Calculated properties

When CH₂C(O)CHC(CH)O* dissociation into CH₂C(O)CHCO* and CH* on Rh(111) is calculated with r2SCAN+rVV10//rev-vdW-DF2 (remark: not checked against measurements; the slab's lower magnetic state isn't used), the reaction energy at infinite separation of the adsorbed species is -0.86 eV.
We ran r2SCAN+rVV10 on the reaction Ru(tmm)(CO)3 → Ru(CO)3* + tmm* (Ru(tmm)(CO)3 = tricarbonyl(trimethylenemethane)ruthenium) at a full inhibitor layer of aniline (bound by aniline → C6H6N* + ½ H2; 5.4 per nm²), less one molecule per cell, on clean (111) facet of Cu (1.48 nm² surface unit cell) (remark: not checked against measurements) and found that its reaction energy to the adsorbed products, relative to the separated reactants is 1.27 eV.
We ran rev-vdW-DF2 on the decomposition of a surface-bound C6 chain to 2 CCC adsorbates on the (211) surface of iridium (chain-C6: a chain of bare carbon atoms) (remark: not checked against measurements) and found that its reaction energy at infinite separation of the adsorbed species is -0.25 eV.
We ran rev-vdW-DF2//r2SCAN+rVV10 on the reaction Ru(EtCp)(dmpd) → C14H19Ru* + H* (by C-H scission; Ru(EtCp)(dmpd) = (2,4-dimethylpentadienyl)(ethylcyclopentadienyl)ruthenium) at a full inhibitor layer of (dimethylamino)trimethylsilane (bound by SiMe3(NMe2) → SiC5H14N* + ½ H2; 1.9 per nm²), less one molecule per cell, on bare Ru(0001) (1.57 nm² cell) (remark: not checked against measurements) and found that its reaction energy to the adsorbed products, relative to the separated reactants is -1.87 eV.
We ran rev-vdW-DF2//r2SCAN+rVV10 on the reaction O-[C6H15Si]* + MoCl5 → O-MoCl4* + [C6H15Si]Cl at a full inhibitor layer of butyl(dimethylamino)dimethylsilane (bound by SiMe2(nBu)(NMe2) + H* → SiC6H15* + C2H7N; 2.7 per nm²), less one molecule per cell, on a-Al₂O₃ with a surface OH coverage of 7.2 per nm² (1.11 nm² surface unit cell) (remark: not checked against measurements; one patch of a glass that a learned potential made; the reference layer relaxed to a lower form; the slab has a lower form) and found that its reaction energy to the adsorbed products, relative to the separated reactants is -1.23 eV and its reaction energy between isolated reactants and isolated products is -1.07 eV.
We ran RPBE//r2SCAN+rVV10 on the etch step (*O)3Si(OH) + HF(g) → (*O)2SiF(OH) + *OH (HF breaking the Si-O back bond, with a neighbouring group of the surface as the proton's relay) on amorphous SiO₂ surface with 1.4 free OH/nm² (reaction site: Si, initial bonds to O: 1.62, 1.63, 1.65 and 1.66 Å, bond broken: 1.63 Å, cell area: 1.45 nm²) (remark: not checked against measurements; one patch of a glass that a learned potential made; one site of one small amorphous model; other bonds change too; the surface is metastable, as it has a lower form) and found that its reaction energy from separated reactants to product is -0.74 eV.
When the Langmuir–Hinshelwood step Al(CH₃)₃Br* + MoO₂Br* → Al(CH₃)₂Br* + MoO₂(CH₃)Br* on Mo(111) is calculated with r2SCAN+rVV10//rev-vdW-DF2 (remark: this method puts whole depositions too far uphill), the reaction energy at infinite separation of the adsorbed species is -1.63 eV.
We ran rev-vdW-DF2//r2SCAN+rVV10 on the reaction SiMe3(NMe2) → SiMe3* + NMe2* (with further changes of bonds; SiMe3(NMe2) = (dimethylamino)trimethylsilane) on a-HfO₂ with a surface OH coverage of 6.7 per nm² (1.19 nm² surface unit cell) (remark: not checked against measurements; one patch of a glass that a learned potential made; other bonds change too) and found that its energy of the adsorbed products relative to the separated reactants, with surface annealing is -1.12 eV.
When the reaction HBr* → Br* + H* on Si-terminated C54-TiSi2(111) precovered with 8.8 Br per nm² (1.36 nm² surface supercell) is calculated with RPBE//rev-vdW-DF2 (remark: not checked against measurements; the surface itself rearranges; an adsorbed state may be short-lived; the layer has a lower arrangement that the search missed; the search may have missed a lower arrangement of the layer; may include a further rebuilding of the surface; the layer is metastable), the reaction energy at infinite separation of the adsorbed species is -0.25 eV.
We ran RPBE//r2SCAN+rVV10 on the reaction MoOF4 → MoF4* + O* on bare TiN(100) surface (1.16 nm² surface unit cell) (remark: not checked against measurements) and found that its reaction energy to the adsorbed products, relative to the separated reactants is -1.94 eV.
When the reaction N2* → 2 N* on Co/Si-terminated CoSi(100) precovered with 15.4 Si per nm² (1.17 nm² cell) is calculated with r2SCAN+rVV10//rev-vdW-DF2 (remark: not checked against measurements; the surface itself rearranges; the slab's lower magnetic state isn't used), the reaction energy at infinite separation of the adsorbed species is -3.11 eV.
We ran rev-vdW-DF2//r2SCAN+rVV10 on the reaction C2H5* → H* + C2H4(g) (β-hydride elimination; the group's β H atom goes to the Si atom that bore the alkyl) at the two atoms of one dimer (Si-C2H5 and Si-H) on otherwise H-saturated Si(001)(2×1) (surface cell area 2.36 nm²) (remark: not checked against measurements) and found that its net reaction energy to the desorbed, separated products is 1.53 eV, its pre-desorption reaction energy (to adsorbed products) is 1.39 eV and its desorption energy of the gaseous product is 0.14 eV.